DFT results

## In1 N4 Sc1 Y2 [C2/m]
vdW-DF-cx results
remark: doubtful: it includes the strain energy of another functional's geometry
formation energy per atom: -1.65 eV atom⁻¹

## C1 Sb1 Sc2 [P63/mmc]
HSE results
formation energy per atom: -0.89 eV atom⁻¹

## Mo2ZrCN2 [P3m1]
PET-MAD-S 1.6 (machine-learned potential) results
formation energy per atom: -0.58 eV atom⁻¹

## Ba1 Ge1 Mg1 [Pnma]
r²SCAN results
formation energy per atom: -0.59 eV atom⁻¹

## Bi1 Ga2 S4 Sb1 [P2]
PET-OMat-S (machine-learned potential) results
formation energy per atom: -0.36 eV atom⁻¹

## Sb1 Si1 Ta1 [P4/nmm]
HSE results
remark: doubtful: it includes the strain energy of another functional's geometry
formation energy per atom: -0.40 eV atom⁻¹

## Al1 Au1 La1 Zn2 [Imm2]
r²SCAN results
formation energy per atom: -0.58 eV atom⁻¹

## N4 Nb1 Ru1 V2 [P3m1]
AM05 results
remark: doubtful: it includes the strain energy of another functional's geometry
formation energy per atom: -0.73 eV atom⁻¹